Simulation summary

| formula | symmetry | case | method | remark | result | experimental value |
|---|---|---|---|---|---|---|
| HfTiO4 | I41md | - | PBE0 | - | calculated band gap 4.6 eV | HfTiO4 (orthorhombic, Pbcn): optical gap = 3.42 eV (film, annealed, indirect allowed transition, XPS Hf:Ti 0.38:0.62, optical absorption) |
| WCoB | Pnma | (001) surface, 9.8-Å-thick slab | PBEsol | - | work function 4.3 eV | - |
| ordered Sn0.5Ge0.5BiSbTe4 | - | nanosheet | PBEsol | - | calculated band gap 0.2 eV | - |
| BiSb3S3Te3 | Cm | - | PET-MAD-S 1.6+D3(BJ) (machine-learned potential) | - | lowest optical phonon at the zone centre (negative if imaginary) 22.31 cm⁻¹ | - |
| Li6CoCl8 | I4/mmm | Mg incorporated on the Li sublattice (Mg_Li), substitution level 1/12 | PBEsol | doubtful | substitution energy -0.4 eV | - |
| MgPb3O4 | I4mm | sheet, 1 layer | HSE06@PBE | - | calculated band gap 3.7 eV | - |
| FeCo5 | P-6m2 | - | RPBE | - | density of states within about 0.4 eV of the Fermi level 1.053 states/eV per atom; spin polarisation near the Fermi level -67.03 %; largest spin moment on one atom 2.567 μB | - |
| HgCd2S2Se | P3m1 | (11-20) surface, 4.3-Å-thick slab | HSE06 | - | calculated smallest direct gap 2.610 eV | - |
| ordered PbS0.8Te0.2 | C2/m | (010) surface, 4.3-Å-thick slab | r2SCAN | - | electron affinity 3.1 eV | - |
| PdAu | R-3m | neutral Pd-on-Au antisite, 32-atom cell | r2SCAN | - | mean outward shift of the defect site's first shell of neighbours -0.017 Å; largest shift of a host atom 0.022 Å | - |
| TiMo | Cmmm | - | LDA | - | density of states within about 0.4 eV of the Fermi level 1.075 states/eV per atom | - |
| GeSiN2O | Cc | - | PBEsol | - | static permittivity 7 | - |
| ordered WS1.5Se0.5 | P3m1 | P incorporated on the S sublattice (P_S) (site 3 of 3), substitution level 1/12 | PBE+D3(BJ) | - | lattice constant a 3.196 Å; lattice constant c 12.11 Å; mean distance from the doped site to its 3 nearest neighbours 2.425 Å; change in volume per atom -0.808 % | - |
| Mg4AsBr3Cl2 | P-62m | Cu incorporated on the Mg sublattice (Cu_Mg) (next to 2 As and 3 Br), with 25% copper | r2SCAN | - | lattice constant a 7.489 Å; lattice constant c 5.350 Å; mean distance from the doped site to its 5 nearest neighbours 2.560 Å; change in volume per atom -1.651 % | - |
| ordered HgIn1.5Ga0.5Se4 | C2 | - | PBEsol | - | calculated band gap 0.6 eV | - |
| NbW3S8 | Cm | nanosheet, 1-layer | LDA | doubtful: it includes the strain energy of another functional's geometry | energy of formation -1.1 eV per atom | - |